Within transition-state theory on r²SCAN+rVV10, the reaction Hf(NEtMe)4 → Hf(NEtMe)3* + NEtMe* (Hf(NEtMe)4 = tetrakis(ethylmethylamido)hafnium) at a full inhibitor layer of acetylacetone (enol) (bound by Hacac → C5H7O2* + ½ H2; 2.5 per nm²) on pristine Ru(0001) (1.57 nm² periodic slab, gas held at 10 Pa) (remark: not checked against measurements; the inhibitors move aside, over an unknown barrier; with estimated vibrations) is found to have a log10 of the pre-exponential factor for the reaction from the adsorbed state in s⁻¹ at 250 °C of 9.7 and a log10(k/s⁻¹) from the adsorbed state at 250 °C of -5.9.
Within transition-state theory on r²SCAN+rVV10, the reaction O-H* + Hf(MeCp)2Me(OMe) → O-Hf(MeCp)2Me* + MeOH (Hf(MeCp)2Me(OMe) = methoxo(methyl)bis(methylcyclopentadienyl)hafnium) on amorphous SiO2 with 4.1 OH per nm² (1.45 nm² cell, gas at 10 Pa) (remark: this method missed its lab check on sticking probabilities; one patch of a glass that a learned potential made; the reference surface relaxed to a lower form; the slab has a lower form) is found to have a log10 of the pre-exponential factor for the reaction from the adsorbed state in s⁻¹ at 250 °C of 11.3 and a log10(k/s⁻¹) from the adsorbed state at 250 °C of 3.7.